Calculated properties

Calculations on an N atom (in C2H6N; bonded to 2 C, and to Hf of the surface) of the adsorbed product of the step Zr(NMe2)4 → Zr(NMe2)3* + NMe2* on bare m-HfO2(-111) surface (areal coverage of 0.76 per square nanometer) with PBEsol ΔSCF on r2SCAN+rVV10 geometries (remark: not checked against measurements; the product may have lower forms) yield a core-level shift (CLS) of N 1s relative to N with 2 C and one Zr as bonded neighbours in the isolated Zr(NMe2)4 molecule of -0.71 eV.

With HSE06 ΔSCF on r2SCAN geometries, we obtain for the In_{Ga}-H_{i} complex in alpha-GaN (charge +1, atom: N with 1 H at 1.03 Å, 3 Ga at 2.04 to 2.05 Å and 1 In at 2.23 Å, 1.0 Å from the defect) (remark: such values missed their lab check) a ΔE_B(N 1s) relative to the perfect crystal of 1.55 eV.

With HSE06 ΔSCF on r2SCAN+rVV10 geometries, we obtain for an N atom (bonded to 2 C and Hf; accepting an H bond from O; one of 4 alike) of intact adsorbed Hf(NEt2)4 on amorphous Al2O3 with 7.2 OH per nm² (coverage 0.45 per nm²) (remark: not checked against measurements; one small patch, and a learned potential made the glass; the surface is metastable, as it has a lower form; at best metastable, as a reacted form is lower) a ΔBE(N 1s) relative to N bonded to 2 C and Hf in Hf(NEt2)4(g) of -0.83 eV.

Calculations on the Si_{B}-V_{N} complex in h-BN (at the measured lattice, charge +2, atom: N with 2 B at 1.43 to 1.46 Å and 1 Si at 1.70 Å, 1.7 Å from the defect) with HSE06 ΔSCF on r2SCAN geometries (remark: such values missed their lab check) yield a ΔE_B(N 1s) relative to the perfect crystal of 1.68 eV.

Calculations on an N atom (bonded to 4 Ga at 1.86 to 1.95 Å; 1.9 Å from the defect's centre; 1.6 Å into the GaN from the interface at the Ga face (0001) of GaN) at a Ga dangling bond (backed by three N) (charge +1; 1.1 Å into the GaN from the interface at the Ga face (0001) of GaN) in a stack of GaN/SiO2 heterostructure formed on the polar surfaces of GaN with PBEsol ΔSCF on HSE06 geometries (remark: atoms' shifts narrowly missed their lab check; one small model of the interface) yield a N 1s core-level shift (CLS) referenced to the same atom in the defect-free cell of 0.96 eV, a N 1s initial-state shift referenced to the same atom without the defect of 0.99 eV and a final-state term of ΔE_B(N 1s) relative to the same atom in the defect-free model of -0.03 eV.

Calculations on an N atom (in C16H41N4Nb; bonded to 2 C and Nb) of reacted Nb(NtBu)(NEt2)3 (turned into C16H41N4Nb (with H2 from the slab, on O)) on (101)-oriented α-cristobalite SiO2 with a single-silanol surface concentration of 4.9 × 10¹⁴ cm⁻² (areal coverage of 0.61 per square nanometer) with r2SCAN ΔSCF on r2SCAN+rVV10 geometries (remark: not checked against measurements; other products may be lower) yield a core-level N 1s binding-energy shift (relative to N bonded to 2 C and Nb in gaseous Nb(NtBu)(NEt2)3, a mean over 3 such atoms) of 1.16 eV, an initial-state part of the N 1s shift (relative to N bonded to 2 C and Nb in gaseous Nb(NtBu)(NEt2)3, a mean over 3 such atoms) of 1.78 eV and a final-state (screening) part of the N 1s shift (relative to N bonded to 2 C and Nb in gaseous Nb(NtBu)(NEt2)3, a mean over 3 such atoms) of -0.62 eV.

Calculations on Ga on Al's site next to Ga on Al's site in wurtzite AlN in P63mc (charge 0, atom: N with 2 Al at 1.87 Å and 2 Ga at 1.94 to 1.95 Å, 1.9 Å from the defect) with HSE06 ΔSCF on r2SCAN geometries (remark: such values missed their lab check) yield a ΔE_B(N 1s) relative to the perfect crystal of 0.11 eV.

With RPBE ΔSCF on r2SCAN+rVV10 geometries, we obtain for an N atom (in C6H14N; bonded to 2 C, and to Ti of the surface) of the adsorbed product of the step SiH3(NiPr2) → SiH3* + NiPr2* on bare TiN(100) (coverage 0.86 per nm²) (remark: not checked against measurements; the product may have lower forms) a ΔBE(N 1s) vs. N bonded to 2 C and Si in SiH3(NiPr2)(g) (adsorbate-free surface work function added) of -3.35 eV.